trigonal Ti2TaO2N (P3_121), (10-13) slab by DFT-r2SCAN → surface energy γ 2.06 J/m2
CsK2Mg3F9 (Cmcm) by r2SCAN+rVV10 → formation enthalpy -3.58 eV/atom
SrNiCu4 (Cmmm) by DFT-r2SCAN → formation enthalpy -0.06 eV/atom
orthorhombic cesium zirconium titanium arsenide Cs4ZrTiAs4 (I222) by DFT-r2SCAN → mass density 4.11 g/cm^3, energy above the convex hull of competing phases 4 meV/atom, cohesive energy (E_coh) 3.32 eV/atom
monoclinic gallium antimonide Ga3Sb17 (Cm) by r2SCAN+rVV10 → mass density 6.32 g/cm^3, energy above the convex hull of competing phases 36 meV/atom, cohesive energy (E_coh) 2.86 eV/atom, electronic density of states at the Fermi level N(EF) 0.06 per eV per atom
CsHf2N3 (Cmc21) by DFT-r2SCAN → equilibrium morphology flatness 1.01, average surface energy of the equilibrium crystal shape 1.29 J/m2
orthorhombic calcium zirconium oxide Ca2ZrO4 (Pbam) by QSGW with the vertex → quasiparticle band gap from QSGW including vertex corrections 7.22 eV, minimum direct band gap from QSGW with vertex corrections 7.22 eV
tetragonal Nb2AlSiAs2 (P-4m2) by DFT-r2SCAN → V/N 16.8 Å³ per atom
triclinic lead magnesium oxide PbMg39O40 (P-1) by DFT-r2SCAN → V/N 9.5 Å³ per atom
triclinic Sr7GdMn8Se8O48 (P1) by r2SCAN+U → V/N 12.5 Å³ per atom
monoclinic TiTaFeCoAs2 (P2_1/m), (11-1) slab by DFT-r2SCAN → vacuum work function 4.24 eV
tetragonal Hf16Ni31InAl16 intermetallic (I-4m2) by DFT-r2SCAN → magnetic moment per atom 0.00 μ_B/atom
rhombohedral PdZr8SbAs3Te8 (R-3m) by DFT-r2SCAN → shear modulus 31 GPa, Young's modulus 79 GPa
monoclinic Ba4MgAu5 intermetallic (P2_1/m) by DFT-r2SCAN → mass density 8.27 g/cm^3, energy above the convex hull of competing phases 38 meV/atom, cohesive energy (E_coh) 3.42 eV/atom, electronic density of states at the Fermi level N(EF) 0.62 per eV per atom
monoclinic cesium germanide Cs5Ge3 (C2) by DFT-r2SCAN → formation enthalpy -0.22 eV/atom
tetragonal VFeCo2 intermetallic (P4/mmm) by DFT-r2SCAN → formation enthalpy -0.04 eV/atom
orthorhombic lithium aluminum fluoride Li5AlF8 (Pmc2_1) by DFT-r2SCAN → magnetic moment per atom 0.00 μ_B/atom
triclinic Cs2HgSiTe4 (P-1) by r2SCAN+rVV10 → mass density 5.14 g/cm^3, energy above the convex hull of competing phases 12 meV/atom, cohesive energy (E_coh) 2.82 eV/atom
monoclinic Pd6Sn5 intermetallic (C2/c) by DFT-r2SCAN → V/N 19.4 Å³ per atom
orthorhombic In16SbTe7S16 (Cmm2) by HSEsol (remark: the magnetic order is undecided) → magnetic moment per atom 0.03 μ_B/atom
monoclinic Sr2Pt(OH)2S2 (C2/m) by DFT-r2SCAN → magnetic moment per atom 0.00 μ_B/atom
Zr5CTe3 (Cmmm) by DFT-PBEsol → V/N 23.5 Å³ per atom
GeS2 (I-43m) by DFT-HSE06 → computed lowest direct bandgap 3.73 eV
cubic TaPtAl intermetallic (F-43m) by DFT-r2SCAN → formation enthalpy -0.78 eV/atom